Computed values

Calculations on the Ti-Mo-Bi compound Ti5MoBi2 (I4/mmm, tetragonal) with r2SCAN yield a mean Bader charge (Ti) of 0.74 e, a mean Bader charge (Mo) of -1.33 e and a mean Bader charge (Bi) of -1.18 e.

Calculations on the Sr-Al-Sn compound SrAl2Sn2 (I4/mmm, tetragonal) with r2SCAN yield a mean Bader charge (Sr) of 1.43 e, a mean Bader charge (Al) of 0.99 e and a mean Bader charge (Sn) of -1.70 e.

With r2SCAN+U, we obtain for NaCr2Cl6 (sodium chromium chloride) (C2/m, monoclinic) a mean Bader charge (Na) of 0.90 e, a mean Bader charge (Cr) of 1.56 e and a mean Bader charge (Cl) of -0.67 e.

Calculations on Ag4CuF6 (silver copper fluoride) (P4/mnc, tetragonal) with r2SCAN+U yield a mean Bader charge (Ag) of 0.77 e, a mean Bader charge (Cu) of 1.37 e and a mean Bader charge (F) of -0.74 e.

With r2SCAN+U, we obtain for Sr2CoTeO6 (P-1, triclinic) a mean Bader charge (Sr) of 1.64 e, a mean Bader charge (Co) of 1.46 e, a mean Bader charge (Te) of 3.41 e and a mean Bader charge (O) of -1.36 e.

Calculations on Cu3MnSe4 (P-43m) with r2SCAN yield a mean Bader charge (Cu) of 0.44 e, a mean Bader charge (Mn) of 0.98 e and a mean Bader charge (Se) of -0.58 e.

Calculations on the Sc-Ni-Cu-Ga compound Sc2NiCuGa4 (Amm2, orthorhombic) with r2SCAN yield a mean Bader charge (Sc) of 1.53 e, a mean Bader charge (Ni) of -0.87 e, a mean Bader charge (Cu) of -0.78 e and a mean Bader charge (Ga) of -0.36 e.

Calculations on C12H9AgN4O3 (P-1, triclinic) with r2SCAN+rVV10 yield a mean Bader charge (Ag) of 0.64 e, a mean Bader charge (C) of 0.25 e, a mean Bader charge (O) of -0.58 e, a mean Bader charge (N) of -0.76 e and a mean Bader charge (H) of 0.13 e.